Task: estimate the r²SCAN result for Pb3Hf2TiO9 (P4/mmm).
Answer: formation energy per atom -2.7 eV atom⁻¹